Computed values

Compound & Case & Method & Remark & Isotropic ²⁷Al hyperfine coupling a [MHz] & Axial ²⁷Al hyperfine coupling b (A∥ = a + 2b) [MHz] \\
\hline
AlN & complex of Ca at the Al position and Hf at the Al position (Ca$_{Al}$–Hf$_{Al}$), charge -1, spin 1/2, about C1 symmetry, nucleus: Al with 4 N at 1.81 to 1.90 Å, 3.29 Å from the atom with the most spin & DD-PBE0 on HSE06 geometries & the isotropic part lacks core polarization & 34.6 & 1.67 \\